Calculated properties

NaMgPSO₃·9H₂O (#4); r2SCAN+rVV10; energy separation between the two highest valence bands 0.00 eV
Tl₂CeGeS₄ (#10); r2SCAN+rVV10; energy separation between the two highest valence bands 0.81 eV
C9H14O3 (P-1); r2SCAN+rVV10; energy separation between the two highest valence bands 0.12 eV
RbAuBr₂Cl₂ (#15); r2SCAN+rVV10; energy separation between the two highest valence bands 0.00 eV
CsRb₃Au₂P₂ (#6); r2SCAN+rVV10; energy separation between the two highest valence bands 0.79 eV
RbNaHg₂Br₆ (#148); r2SCAN+rVV10; energy separation between the two highest valence bands 0.00 eV
AlC₄N₂H₄Br₃ (#15); r2SCAN+rVV10; energy separation between the two highest valence bands 0.00 eV
Zn₂VIO₇ (#7); DFT-r2SCAN; energy separation between the two highest valence bands 0.08 eV
Ca₂MgTeO₆ (#12); DFT-r2SCAN; energy separation between the two highest valence bands 0.12 eV
Na₂Cd₂TeO₆ (#12); DFT-r2SCAN; energy separation between the two highest valence bands 0.20 eV
C10H8BCl2N2 (P-1); r2SCAN+rVV10; energy separation between the two highest valence bands 2.57 eV
Na₂UO₂Se₂ (#12); DFT-r2SCAN; energy separation between the two highest valence bands 0.42 eV